Calculated properties

Compound; Space group; Case; measured; Functional; Remark; Result
Heusler FeCo₂Ge; -; ε_[111] = -0.8%, uniaxial; -; r2SCAN; -; theoretical energy band gap 0.0 eV
ordered GeSe₀.₂₅S₀.₇₅; Pm; -; -; r2SCAN+rVV10; -; "harmonic average of the effective mass of holes over crystal directions 1.265 m_0; highest Gamma-point phonon wavenumber of the calculated cell 325.8 cm⁻¹; excess enthalpy over a mechanical mixture of Pnma GeSe and Pnma GeS 4.910 meV per atom"
ordered Pb₂CdS₁.₅Se₁.₅; C2/m; -; -; r2SCAN-L; -; theoretical E_g (direct) 0.927 eV
TaV₂S₆; R3̄; -; -; rVV10; -; "electronic density of states near the Fermi level (within about 0.2 eV) 0.590 states/eV per atom; near-E_F spin polarization 39.48 %; largest atomic spin magnetic moment 1.025 Bohr magnetons"
hexagonal Pd₂Ge; P6̄2m; -; -; r2SCAN+SOC; -; average volume per atom 15 Å^3/atom
Hf₃NbCN₃; Pm3̄m; -; -; LDA; -; average volume per atom 11 Å^3/atom
bcc potassium metal; -; ε_biax = +1% in the (001) plane; unstrained K (Im-3m): plasma energy 3.9 eV, plasma energy 3.94 eV (from optical plasma edge, core polarisation neglected); LDA; -; "electronic density of states near the Fermi level (within about 0.2 eV) 0.665 states/eV per atom; average electron speed at the Fermi level 8.661 10⁵ m/s; intraband plasma frequency ω_p (isotropic average) 4.689 eV; Drude plasma frequency for light polarized in the basal plane 4.687 eV; bare c-axis plasma frequency ω_p,c 4.693 eV; direction-averaged ρλ 19.24 10⁻¹⁶ Ω m²"
YHBrI; P6₃mc; -; -; r2SCAN+D3(BJ); without LO-TO splitting; highest-frequency Γ mode without LO–TO splitting 1011 cm⁻¹
CsGeSbI₆; P312; -; -; vdW-DF2; doubtful: it relaxed to a cell whose proportions differ from the given one's by over 8%; m_e* 0.85 m_0
CaPtSiN; P4/nmm; -; -; HSE06; -; compression modulus 135 GPa
ordered Li₂S₀.₅Se₀.₅; R3̄m; -; -; PBEsol on HSE06 bands+SOC; -; "electron mobility (directional average, 300 K) 122.6 cm2/V·s; μ_n (⊥ c, T = 300 K) 122.5 cm2/V·s; c-axis component of the electron mobility tensor at 300 K 122.8 cm2/V·s; directionally averaged hole mobility at 300 K 29.33 cm2/V·s; hole mobility perpendicular to the c axis at 300 K 40.09 cm2/V·s; c-axis hole mobility at 300 K 7.821 cm2/V·s"
ordered In₀.₄Ga₀.₄Al₀.₂Sb; I4̄m2; -; -; PBEsol; -; "shear modulus (VRH average) 25.37 GPa; Young's modulus (Voigt–Reuss–Hill average) 64.65 GPa; C11 85.80 GPa; C12 21.32 GPa; C13 36.11 GPa; C33 71.09 GPa"
ordered ZrSi₀.₅Ge₀.₅O₄; I4̄m2; ε_biax = -1% in the (110) plane; -; QSGW; -; theoretical E_g (direct) 8.463 eV
CaNbOsGa; F4̄3m; -; -; PET-MAD-S 1.6+D3(BJ) (machine-learned potential); -; compression modulus 162 GPa
Ge₃S₄Te₂; P3m1; -; -; LDA; without LO-TO splitting; highest-frequency Γ mode without LO–TO splitting 383 cm⁻¹
CuAgCdSnS₄; I4̄; -; -; PBEsol; -; average volume per atom 22 Å^3/atom